{"formula": "orthorhombic Ga2O3 (gallium sesquioxide)", "sg": "Pnma, orthorhombic", "xc": "HSE", "calculated direct band gap [eV]": 4.27, "measured": "Ga2O3 (β, C2/m): smallest direct gap = 4.9 eV (ARPES)"}
{"formula": "orthorhombic AlGaGeO5", "sg": "Pnma, orthorhombic", "xc": "HSE", "formation energy per atom [eV per atom]": -2.2}
{"formula": "orthorhombic scandium cobalt silicide ScCoSi2", "sg": "Cmcm, orthorhombic", "xc": "r²SCAN", "bulk modulus B [GPa]": 139}
{"formula": "NaInS2", "sg": "R-3m", "xc": "r²SCAN", "ionisation energy of a hydrogen-like donor [meV]": 43.9, "a_B* of a hydrogen-like donor [Å]": 12.2, "static dielectric constant for point-charge screening": 13.4}